Calculated properties

| compound | symmetry | case | functional | remark | result |
|---|---|---|---|---|---|
| RuN2 | Pnnm | W substituting for Ru, 1 in 8 | optB86b-vdW | doubtful: it includes the strain energy of another functional's geometry | substitution energy E$_{sub}$ -0.54 eV |
| Zr$_{2}$CoNi$_{2}$PdGe$_{3}$ | Amm2 | - | HSE12s | doubtful: the cell and its end members may not have kept one structure | energy of mixing ΔE$_{mix}$ (reference states: Zr$_{2}$CoPd$_{3}$Ge$_{3}$ and Zr$_{2}$CoNi$_{3}$Ge$_{3}$, both in space group Amm2) -9.230 meV per atom |